Formula  Method  Remark  Result
I-42d CuAlTe2(110) on P42/mnm TiO2(101)  r2SCAN+rVV10  -  work of separation 0.669 J/m²; shortest distance across 1.77 Å; interface dipole 0.249 eV
arsenene on HfNI  r2SCAN+rVV10 with HSE06 band edges  this method failed a lab check: barrier for holes  hole barrier from the lower sheet into the upper 0.388 eV
Immm Ti3B4(001) on R-3m NaHF2(01-12)  r2SCAN+rVV10  -  shortest distance across 2.21 Å; interface dipole 2.87 eV
TlErS2(0001) [R-3m]/Ge(100) [Fd-3m] interface  r2SCAN+rVV10  -  work of separation 0.583 J/m²; shortest distance across 2.71 Å; interface dipole -0.945 eV